PBEsol ΔSCF on r²SCAN geometries run on zinc-blende GaP (space group F-43m), S on P's site next to interstitial H, charge 0, atom: P with 4 Ga at 2.33 to 2.37 Å, 2.8 Å from the defect (remark: such values missed their lab check, which had only other elements; one k-point can split like atoms by about 0.3 eV) finished: P 2p BE shift vs. pristine crystal = -0.13 eV
r²SCAN run on SrO (strontium oxide) (space group Fm-3m, #225), decohesion between adjacent (110) planes, cut between atomic planes 1.82 Å apart, with Sr and O outermost on both sides finished: unrelaxed separation energy at an opening displacement of 1.05 Å = 1.406 J/m², unrelaxed separation energy at an opening displacement of 1.4 Å = 1.874 J/m², unrelaxed separation energy at an opening displacement of 1.9 Å = 2.350 J/m², unrelaxed separation energy at an opening displacement of 2.6 Å = 2.723 J/m², unrelaxed separation energy at an opening displacement of 3.6 Å = 2.935 J/m², ideal work of separation (rigid, fully separated) = 3.024 J/m²